Calculated properties

Q: What does r2SCAN+D3(BJ) give for C4H9NO2Se (P-1) (+1% uniaxial strain along [010], other dimensions held) (remark: doubtful)?
A: The conduction-band effective mass is 2.56 m_0.

Q: What does MS0 give for rhombohedral BaNiSe$_{2}$O$_{8}$ (#148)?
A: The net spin moment is 0.17 μ_B/atom.

Q: What does HSE06+D3 give for hexagonal ordered BCl$_{1.5}$I$_{1.5}$ (#174)?
A: The calculated energy band gap is 3.72 eV.

Q: What does r2SCAN0 give for hexagonal lead sulphide (#186) (+2% biaxial strain in the (0001) plane, other dimensions held)?
A: The calculated lowest direct band-gap energy E$_{dir}$ is 1.613 eV.
Experimentally, unstrained PbS (rocksalt, Fm-3m) has a smallest direct gap of 0.41 eV (300 K).

Task: estimate the MACE-MPA-0 (machine-learned potential) result for orthorhombic NiCu$_{2}$Al$_{4}$ (#65).
Answer: average volume per atom 14.0 Å³/atom

Task: estimate the MACE-MPA-0 (machine-learned potential) result for monoclinic MgLaZn$_{2}$In (#5).
Answer: average volume per atom 23.0 Å³/atom

Q: What does GGA-PBEsol give for orthorhombic magnesium orthovanadate (#64) (remark: doubtful)?
A: The conduction-band effective mass is 4.61 m_0.

Q: What does rev-vdW-DF2 give for monoclinic Al$_{4}$S$_{2}$Se$_{3}$Te (#6)?
A: The median optical excitation energy is 4.850 eV.

Q: What does r²SCAN give for monoclinic dibarium trisilicate (#4) (-1.5% biaxial strain in the (001) plane)?
A: The conduction-band effective mass is 0.47 m_0.

Q: What does mBEEF give for tetragonal TaTiSi (#129)?
A: The formation energy from the elements is -0.49 eV per atom.

Q: What does GFN1-xTB (tight binding) give for orthorhombic B$_{5}$NPAs$_{3}$ (#44) (remark: without LO-TO splitting)?
A: The highest optical phonon frequency at Γ is 827 1/cm.

Task: estimate the PBEsol+D3 result for orthorhombic C$_{5}$H$_{5}$BrClN (#29) (remark: doubtful).
Answer: m$_{h}$* (harmonic average over directions) 5.347 m_0